BN in F-43m, N on B's site, charge -1, spin 1/2, about Cs symmetry, nucleus: B with 4 N at 1.55 to 1.61 Å, 3.11 Å from the atom with the most spin, mean of 2 alike by HSE06 (remark: in a test radical the isotropic part was over 25% off the all-electron value) => ¹¹B Fermi contact term A_iso 4.02 MHz, ¹¹B anisotropic hyperfine constant b (A∥ = a + 2b) 1.35 MHz